DFT results

r²SCAN predicts that the (010) surface of Ni3Te2 (space group P21/m) (11.5 Å film) has a density of electronic states g(E) within roughly 0.2 eV on either side of the Fermi level of 0.822 states/eV per atom. EAM (force field) gives the (110) face of tetragonal Co₂Cu (space group I4/mmm) (5.4 Å film) a surface formation energy of 1.9 J/m2. r²SCAN predicts that the (11-20) surface of Cu5Zn2 (space group R-3m) (6.6 Å film) has a computed energy band gap of 0.0 eV. PET-OMAD-S (machine-learned potential) predicts that a neutral aluminum vacancy (next to 7 Al and 5 Cu) in orthorhombic Al₃Cu₂ (space group Immm) (35-atom cell, Al-rich) has a formation energy E_f of 0.5 eV. GGA-PBE gives the (110) face of γ-AlTi (space group P4/mmm) (6.0 Å film) a surface formation energy of 1.7 J/m2. GGA-PBEsol gives orthorhombic ordered BaSi₁.₅Ge₀.₅ (space group Imm2) an atomic volume of 25 Å³ per atom. GGA-PBEsol predicts that a neutral nitrogen vacancy (next to 1 Ge and 3 Zn) in rhombohedral GeN₂Zn (space group R3m) (28-atom cell, from the pure elements) has a formation energy E_f of 1.1 eV. PBE+D3(BJ) predicts that WMoSe4 (space group Pmmn) has a reciprocal of the direction-averaged inverse hole effective mass of 0.894 m_e. PBE+D3(BJ) predicts that triclinic Ba₂KNa₃O₈Sn₂ (space group P1) has an enthalpy of formation of -1.9 eV/atom. GGA-PBEsol gives monoclinic La₂Pd₂SnZn (space group Pc) a density of electronic states g(E) within roughly 0.4 eV on either side of the Fermi level of 0.701 states/eV per atom. GGA-PBE gives triclinic Al₂As₅In₄P (space group P1) a reciprocal of the direction-averaged inverse hole effective mass of 0.075 m_e, an arithmetic mean of the Voigt and Reuss shear moduli of 30.71 GPa, a polycrystalline Young's modulus (Hill) of 77.95 GPa, a max. Γ phonon freq. (computed cell) of 381.6 1/cm, a mixing energy relative to In₆As₅P and Al₆As₅P in the Cm structure of 6.076 meV/atom and a Poisson's ratio (Hill) of 0.269. HSE06@PBE gives Rb3Ge3BrCl2I6 (space group Cm) a computed energy band gap of 0.9 eV. HSE predicts that the (010) face of monoclinic CoF₄Li (space group P2₁/c) (7.2 Å film) (remark: not the ground state) has a valence band maximum below the vacuum level of 10.3 eV. GGA-PBEsol predicts that a (110) surface slab of BeNi (about 11 Å thick) has a unit-cell parameter a of 2.584 Å, a b of 3.654 Å, a mean nearest-neighbour (NN) spacing of 2.216 Å and a vertical height h between the lowest and highest atoms of 9.260 Å. GGA-PBE gives Pt2Si (space group I4/mmm) a density of electronic states g(E) within roughly 0.2 eV on either side of the Fermi level of 0.249 states/eV per atom and a mean Fermi speed of 10.57 10⁵ m/s. GGA-PBE predicts that monoclinic O₃SnZn (space group C2/m) has an atomic volume of 13 Å³ per atom. r²SCAN gives the (010) surface of Li2TiO3 (space group Immm) (7.9 Å film) a CBM depth below vacuum of 2.7 eV. GGA-PBEsol predicts that bismuth on the arsenic site in rhombohedral ordered AlP₀.₅As₀.₅ (space group R3m) (1 in 13) has a substitutional energy of 1.6 eV. HSEsol gives Cs2PtCl5F (space group I4mm) (remark: doubtful: it includes the strain energy of another functional's geometry) a mixing energy relative to Cs₂PtF₆ and Cs₂PtCl₆ in the Fm3̄m structure of 14.67 meV/atom. GGA-PBEsol predicts that the (110) face of MgAgAs-type AuPbY (7.1 Å film) has a work function of 4.1 eV. PW91 gives the (112̄0) face of trigonal Si₅Sn (space group P3m1) (6.0 Å film, hydrogen-capped) a CBM depth below vacuum of 3.4 eV. HSE06@PBE predicts that In2AlP3 (space group Cc) has a computed smallest direct gap of 2.189 eV. WC gives a (001) film of GeO2 (about 7 Å thick) a valence band maximum below the vacuum level of 7.0 eV. revPBE predicts that the (100) face of B27 SiTi (13.1 Å film) (remark: doubtful: it includes the strain energy of another functional's geometry) has a surface formation energy of 2.2 J/m2.